Simulation summary

BaSiN₂ (I-42d, #122) by r2SCAN → hole mass (harmonic mean over directions) 0.743 m_e
Re₃Ir (Pm-3m, #221), lattice parameters set to Mn₃Ir values by LDA → density of states within about 0.2 eV of the Fermi level 0.609 states/eV per atom, mean Fermi velocity 7.157 10⁵ m/s, shear modulus (Hill average) 473.3 GPa, Young's modulus (Hill average) 1241 GPa, elastic constant C11 1486 GPa, elastic constant C12 901.3 GPa
Hf₅ZrSe₃ (R3, #146) by HSE06 → volume 21.1 Å³ per atom
BaAl₂ZrO₆ (R-3, #148) by r2SCAN → volume 14.4 Å³ per atom
W3CrB4 (Imm2) by MACE-MPA-0 (machine-learned potential) → lowest optical phonon at the zone centre (negative if imaginary) 116.8 cm⁻¹
ThZrTiO6 (Cm) by PBEsol (remark: doubtful) → hole mass (harmonic mean over directions) 1.504 m_e
Zr₃Ti₂Si₃ (Cmcm, #63) by PET-OMat-S (machine-learned potential) → lowest optical phonon at the zone centre (negative if imaginary) 73.72 cm⁻¹
Bi6O8S (R-3) by r2SCAN → mean electron effective mass 0.42 electron masses
MnNb₂O₆ (manganese niobate) (P4₂/mnm, #136), lattice parameters set to CuNb₂O₆ values by HSE12 → largest spin moment on one atom 4.380 μB
BaCa₂Sn₄ (Immm, #71) by AM05 → volume 32.1 Å³ per atom
Y2H2BrI3 (P-3m1), P-3m1 order with 20% unlike pairs by LDA (remark: doubtful: it includes the strain energy of another functional's geometry) → energy relative to the P3m1 order with 20% unlike pairs 0.026 meV/atom
TaW₆Mo (P4/mmm, #123) by PBEsol → bulk modulus 306 GPa
Ca₂Pt₂GaSn₃ (Cm, #8), at 1 gigapascals by HSE06 → calculated band gap 0.00 eV
MgSn₃O₄ (P4mm, #99), at 1 gigapascals by rev-vdW-DF2 → hole mass (harmonic mean over directions) 1.003 m_e
Ca₂BiTaO₆ (Amm2, #38) by r2SCAN → volume 21.2 Å³ per atom
CrSnO₂ (P6₃/mmc, #194), moments aligned in the same direction by PBEsol → lattice constant a 3.048 Å, lattice constant c 13.05 Å, density 6.411 g/cm³, mean distance to the nearest neighbour 2.080 Å
AgInS2 (Pmn21) by r2SCAN → lattice constant a 4.140 Å, lattice constant b 8.315 Å, lattice constant c 5.794 Å, density 4.775 g/cm³, mean distance to the nearest neighbour 2.448 Å [measured: AgInS2 (chalcopyrite, I-42d): density = 5 g/cm³ (X-ray)]
Na₂ZnSnTe₄ (I-4, #82) by r2SCAN → volume 35.9 Å³ per atom
LaHfNO₂ (Pmma, #51), at 2.5 gigapascals by r2SCAN → lattice constant a 5.898 Å, lattice constant b 3.956 Å, lattice constant c 5.921 Å, density 8.735 g/cm³, mean distance to the nearest neighbour 2.142 Å, shortest distance from N to its first shell of neighbours 2.043 Å
TaAg₃Al₂ (P6₃/mmc, #194) by PET-OMAD-S (machine-learned potential) → shear modulus (Hill average) 38.77 GPa, Young's modulus (Hill average) 105.4 GPa, elastic constant C11 201.0 GPa, elastic constant C12 119.0 GPa, elastic constant C13 75.01 GPa, elastic constant C33 192.5 GPa
NaCdI3 (R-3), -2% biaxial strain in the (0001) plane by vdW-DF2 → volume 38.9 Å³ per atom
RbFeCl3 (Pm-3m), +0.75% uniaxial strain along [001] by LDA+U (remark: doubtful: the average over energy may be far from the value at the Fermi level itself, and can even change the other way) → density of states within about 0.4 eV of the Fermi level 0.822 states/eV per atom
Cs₂Rh₂NiS₄ (Cmme, #67) by r2SCAN (remark: doubtful) → mean electron effective mass 3.60 electron masses
rutile-type tungsten dioxide by PET-MAD-S 1.6 (machine-learned potential) → shear modulus (Hill average) 152.4 GPa, Young's modulus (Hill average) 386.0 GPa, elastic constant C11 420.8 GPa, elastic constant C12 325.0 GPa, elastic constant C13 126.9 GPa, elastic constant C33 493.7 GPa
Mg₅Cu₃ (Cmmm, #65) by MACE-MPA-0 (machine-learned potential) → bulk modulus 54 GPa
TiNbSi₄ (F222, #22), -2.4% [010] uniaxial strain by r2SCAN → lattice constant a 4.806 Å, lattice constant b 8.120 Å, lattice constant c 8.610 Å, density 5.004 g/cm³, mean distance to the nearest neighbour 2.541 Å, shortest distance from Nb to its first shell of neighbours 2.582 Å
Ti2V2C3 (C2/m), -1.5% biaxial strain in the (001) plane by PBEsol → density of states within about 0.2 eV of the Fermi level 0.406 states/eV per atom, energy relative to the unstrained cell 7.423 meV/atom, mean in-plane stress, positive in tension -7.533 GPa
β-calcium nitride by PBEsol → elastic constant C33 122.3 GPa, elastic constant C44 40.42 GPa, Poisson's ratio (Hill average) 0.278, longitudinal speed of sound in a polycrystal 6.866 km/s, transverse speed of sound in a polycrystal 3.805 km/s, elastic Debye temperature 483.3 K
scheelite-type SrMoO4 (I41/a), at 8 GPa by HSE06 → mean electron effective mass 2.46 electron masses
CsCl-type RhGa by r2SCAN → density 10.57 g/cm³, mean distance to the nearest neighbour 2.602 Å, lattice constant a 3.004 Å, mean distance from the Rh site to its 8 nearest neighbours 2.602 Å [measured: a = 3.01 Å (CsCl type)]
CoCuO₄ (I4₁md, #109) by HSE06 → volume 8.9 Å³ per atom
Mg₄IrCu₃ (P4/mmm, #123) by LAK → calculated band gap 0.00 eV